| formula | symmetry | system | method | remark | result |
|---|---|---|---|---|---|
| HfZr2GeO8 | P-4m2 | - | SevenNet-l3i5 (machine-learned potential) | - | mean atomic volume 11.4 Å3/atom |
| In3Ga3As5Sb | Pm | +2.25% shear strain between [001] and [010] | HSE06 | doubtful: the gap is so narrow that the bands may be crossed or inverted | calculated lowest direct band-gap energy E_dir 0.120 eV |